compound; space group; theory; remark; formation energy [eV atom⁻¹]
cadmium dolomite (C2CdMgO6); -; MACE-MPA-0+D3(BJ) (machine-learned potential); -; -1.9
tetragonal Ir2NiZr; P4/mmm, tetragonal; LDA; doubtful: it includes the strain energy of another functional's geometry; -0.6